C32H22CuN8O4S4 (P1, triclinic) / r2SCAN+rVV10 / electron effective mass 4.50 m_e
HgCrSbCl6 (P312, trigonal) / DFT-HSE06 / calculated band gap 2.08 eV